Within r2SCAN, an ordered alloy with Nb substituting for 1 of 16 Cu atoms in copper (Cu) in Fm-3m (neutral Cu15Nb cell of symmetry Im-3m, in tension along [110], other stresses relaxed) is found to have a length of the most stretched Cu–Cu bond at 0% tensile strain of 2.522 Å, a length of the most stretched Cu–Cu bond at 1% tensile strain of 2.554 Å, a length of the most stretched Cu–Cu bond at 2.5% tensile strain of 2.601 Å, a length of the most stretched Cu–Cu bond at 5% tensile strain of 2.684 Å, a length of the most stretched Cu–Cu bond at 6.2% tensile strain of 2.727 Å and a length of the most stretched Cu–Cu bond at 7.5% tensile strain of 2.768 Å.